Computed values

When trigonal Li6Zn2In4Ga8Se12S5 (P3m1) (gap: HSE06, wavelength: 589, thickness: 500) is calculated with r2SCAN with spin-orbit coupling, by independent particles and with the shift to HSE06's gap, the spread of the onset of absorption between polarisations with spin-orbit coupling is 1.07 eV, the limiting solar efficiency of a film 500 nm thick with spin-orbit coupling is 23.0 % and the electronic permittivity by independent particles with spin-orbit coupling is 6.62.